Computed values

(0 0 1)-oriented PbSr2 surface [#62], slab thickness = 10.1 Å by HISS+SOC (remark: doubtful: the k-points may have missed a band edge, or a crossing of bands) => theoretical minimum direct band gap 0.155 eV
CrMn2Al [P4/mmm], neutral Cr vacancy, 32-atom cell by PBEsol+DMFT => maximum PM-phase persistent d-shell moment 1.299 μB, maximum short-time (τ = 0) d-shell moment 2.326 μB
NbCs2ClI5 [#107], Br_{Cl}, 1 out of 4 by hybrid DFT (HSE06) => density of states N(E) averaged over approximately EF ± 0.4 eV 0.345 states/eV per atom
ScLuY2O6 [#187], neutral Vac_{Y}, 30-atom simulation cell, with respect to the elemental phases by DFT-PBEsol => formation enthalpy 12.71 eV
(10-10)-oriented AuV6 surface [#148], slab thickness = 9.7 Å by DFT (r2SCAN) => mean nearest-neighbour (NN) spacing 2.459 Å, geometric slab thickness excluding atomic radii 8.752 Å, minimum nearest-neighbour distance 2.350 Å
TaAl [I41/amd] by DFT (LDA) => density of states N(E) averaged over approximately EF ± 0.4 eV 0.602 states/eV per atom
(0 1 0)-oriented ordered In0.2Ga0.2Al0.6Sb surface [#44], slab thickness = 8.8 Å by DFT-PBEsol => EA 4.11 eV
Sb2SSeTe, Ge substituting for Sb (site 4 of 6) in a sheet, 1 in 18 by DFT (r2SCAN) (remark: doubtful: the cells may differ in a second way, such as a distortion that only some of them made, so their differences needn't come from the stated change) => work function Φ 5.66 eV
Fe3Te4 [#148], S_{Te} (3-fold site), 1 out of 16 by DFT (r2SCAN) => lattice parameter along the a axis 9.972 Å, lattice parameter c 11.34 Å, avg. dopant–NN distance (3 neighbors) 2.245 Å, volume change per atom -0.485 %
BiY2SbO8 [#65], neutral Vac_{O} (next to 1 Sb and 2 Y), 24-atom simulation cell by HSEsol (remark: doubtful) => theoretical largest eigenvalue gap in the neighborhood of the Fermi level 1.050 eV
ordered GaP0.5As0.5, (110)-oriented film, ~10 Å thick, outermost As replaced by N by DFT-PBEsol (remark: doubtful: the cells may differ in a second way, such as a distortion that only some of them made, so their differences needn't come from the stated change) => ionization energy 4.67 eV
NbFeGe2 [#129] by DFT (r2SCAN) => lattice parameter along the a axis 3.641 Å, lattice parameter c 9.234 Å
TiSn2O4 [#135] by MACE-MPA-0 (machine-learned potential) => formation energy per atom -2.19 eV atom⁻¹
SrY2Ni4Ga2 [C2/m], (001) surface, 7.8 Å film by r²SCAN+rVV10 => surface formation energy 1.67 J m-2
NiPd4Fe3 [#12], Al_{Fe} (next to 4 Fe and 8 Pd), 1 out of 12 by DFT-PBEsol => density of states N(E) averaged over approximately EF ± 0.4 eV 0.856 states/eV per atom, electron spin polarization in an energy window around EF -57.71 %, total spin moment per cell 40.45 μB, largest on-site spin moment 3.182 μB
Al2ZnBa [#166] by PET-MAD-S 1.6 (machine-learned potential) => polycrystalline shear modulus in the Voigt-Reuss-Hill approximation 24.73 GPa, Young's modulus (Voigt–Reuss–Hill average) 62.05 GPa, elastic stiffness constant C11 83.35 GPa, elastic stiffness constant C12 27.17 GPa, elastic stiffness constant C13 24.59 GPa, elastic stiffness constant C33 63.52 GPa
GaInTe [#156] by DFT (r2SCAN) => theoretical VBM–CBM gap 0.00 eV
InSb-IV [#63], Mg_{In} (site 1 of 2), 1 out of 12 by hybrid DFT (HSE06) (remark: doubtful) => density of states N(E) averaged over approximately EF ± 0.4 eV 0.260 states/eV per atom
(1 1 0)-oriented RhZrAs surface [#216], slab thickness = 8.5 Å by hybrid DFT (HSE06) => EA 3.47 eV
Zr3Ta3Al2C4 [P3m1], neutral Al-on-Ta antisite (site 2 of 3), 36-atom cell by DFT (r2SCAN) => density of states N(E) averaged over approximately EF ± 0.4 eV 0.312 states/eV per atom
(0 0 1)-oriented Zr4N5 surface [#12], slab thickness = 6.8 Å by hybrid DFT (HSE06) => density of states N(E) averaged over approximately EF ± 0.2 eV 0.195 states/eV per atom
ordered HfAs0.5P0.5 [#160], neutral Vac_{Hf} (site 2 of 2), 52-atom simulation cell, with respect to the elemental phases by DFT (r2SCAN) => formation enthalpy 3.45 eV
Ni3C [P6322], (11-20) surface, 9.0 Å film by hybrid DFT (HSE06) => theoretical VBM–CBM gap 0.00 eV
Fr2AsP2 [#69], neutral Vac_{P}, 30-atom simulation cell, with respect to the elemental phases by hybrid DFT (HSE06) (remark: doubtful: it includes the strain energy of another functional's geometry) => formation enthalpy 1.67 eV
AlCr3Nb2 [#166], neutral Nb_{Cr}, 24-atom simulation cell by DFT-PBEsol => density of states N(E) averaged over approximately EF ± 0.4 eV 0.643 states/eV per atom
SnHgCu2Te4 [#121], Ga_{Cu}, 1 out of 10 by PBEsol+U => theoretical HOMO-LUMO gap 0.000 eV
TlCdAsBr6 [P312], (11-20) surface, 6.9 Å film by DFT (LDA) (remark: doubtful: it includes the strain energy of another functional's geometry) => surface formation energy 0.19 J m-2
Al5Ni4Ti [#123] by DFT (r2SCAN) => theoretical VBM–CBM gap 0.00 eV
BiAu3Mg4 [#166], neutral Vac_{Au} (7-fold site), 32-atom simulation cell, with respect to the elemental phases by vdW-DF2 (remark: doubtful: it includes the strain energy of another functional's geometry) => formation enthalpy 0.66 eV
ordered BaIn0.5Ga0.5Bi [#6] by DFT (LDA) (remark: doubtful: it includes the strain energy of another functional's geometry) => mixing energy relative to BaGaBi and BaInBi in the P3m1 structure 4.171 meV/atom
Mg2LaZn2 [I4/mmm], (100) surface, 6.5 Å film by HSE12 => work function Φ 3.23 eV
VMo4 [R-3m] by mBEEF (remark: doubtful: it includes the strain energy of another functional's geometry) => formation energy per atom -0.10 eV atom⁻¹